First-principles data

crystal & symmetry & system & method & calculated band gap E$_{g}$ [eV] & expt. \\
\hline
MgZnO2 & P-4m2 & -1.5% biaxial strain in the (001) plane & MS2 & 1.75 & Mg0.5Zn0.5O (alloy): band gap = 4.5 eV (film) \\
MgHg$_{3}$SSe$_{2}$Te & Cm, monoclinic & (100) plane strained biaxially by +1.2% & mBJ & 0.87 & - \\
AlBF$_{4}$ & I$\bar{4}$2m, tetragonal & at the lattice parameters of GaBF$_{4}$ & HSE06 & 4.83 & - \\
LaAu$_{3}$Cu$_{2}$ & P6/mmm, hexagonal & - & HSE06 & 0.00 & - \\
TaNb$_{5}$As$_{2}$P$_{4}$ & Imm2, orthorhombic & (001) plane strained biaxially by -3% & HSE06 & 0.00 & - \\
KTlHfF$_{6}$ & P312, trigonal & - & HSEsol & 6.12 & - \\
HgZnSeTe & P3m1, trigonal & - & r2SCAN & 0.00 & - \\
MgTiO$_{3}$ & C2/m, monoclinic & at the lattice parameters of MgSiO$_{3}$ & GW (G0W0 from r2SCAN) & 6.32 & unstrained MgTiO3 (R-3): band gap = 3.7 eV (298 K) \\
CoInO$_{4}$ & P2$_{1}$/c, monoclinic & at the lattice parameters of IrInO$_{4}$ & r2SCAN & 0.00 & - \\
Hf2ZrSeTe5 & P3m1 & - & HSE06+D3(BJ) & 0.00 & - \\
MgScInS$_{4}$ & Imma, orthorhombic & - & DD-RSH-CAM & 2.13 & - \\
TiWC2 & R3m & - & HSE03 & 0.00 & - \\
TaPd$_{6}$In & P4/mmm, tetragonal & - & HSE06 & 0.00 & - \\
Ti$_{2}$TaMo$_{3}$ & Cmmm, orthorhombic & uniaxial [100] strain of +1% & r2SCAN+SOC & 0.00 & - \\
BeZnSi$_{2}$Sb$_{2}$P$_{2}$ & C2, monoclinic & - & HSE06 & 0.97 & - \\
CsYS2 & P63/mmc & - & r2SCAN & 2.62 & - \\
Al$_{6}$NP$_{5}$ & P3m1, trigonal & - & optB88-vdW & 0.76 & - \\
V$_{5}$Si & Cmmm, orthorhombic & at 4.5 gigapascals & HSE06 & 0.00 & - \\
Ag$_{2}$O$_{3}$ & Fdd2, orthorhombic & uniaxial [001] strain of +1.5% & PBEsol & 0.44 & - \\
Rb2HI & P4/mmm & - & DD-PBE0 & 5.12 & - \\
B3 BeS & - & uniaxial [110] strain of -1% & HSE12s & 4.02 & unstrained BeS (F-43m): band gap = 5.5 eV \\
ScAsO$_{4}$ & I4$_{1}$/a, tetragonal & - & GW (G0W0 from HSE06) & 6.94 & - \\
HfSn$_{2}$ & Cmcm, orthorhombic & (001) plane strained biaxially by -0.75% & LDA & 0.00 & - \\
Ca$_{3}$AlO & Pm$\bar{3}$m, cubic & uniaxial [110] strain of +0.5% & HSE03 & 0.00 & - \\
kesterite Ag$_{2}$ZnSnS$_{4}$ & - & - & HISS & 2.30 & - \\
Sr$_{2}$BaIn & P4mm, tetragonal & - & HSE06 & 0.00 & - \\
LiHfPtGa & F$\bar{4}$3m, cubic & - & DD-RSH-CAM & 1.52 & - \\
HfCl$_{2}$I$_{2}$ & P2/c, monoclinic & - & HSEsol & 3.40 & - \\
RbLiCdO$_{2}$ & C2/m, monoclinic & - & HSE06 & 2.64 & - \\
ordered CdS0.25Se0.25Te0.5 & R3m & - & HSE06 & 0.91 & - \\
Hf$_{2}$TiS$_{2}$Se$_{4}$ & C2/m, monoclinic & - & PBEsol+DMFT & 0.30 & - \\
ZrNb & Fd-3m & - & PBEsol & 0.00 & - \\